{"formula": "SrNd2BeO5", "sg": "Pna21", "xc": "r2SCAN meta-GGA", "remark": "4f moments left out", "net moment [μB/atom]": 0.00}
{"formula": "Sr2YBiO6", "sg": "Pn-3, cubic", "xc": "r2SCANh", "net moment [μB/atom]": 0.00}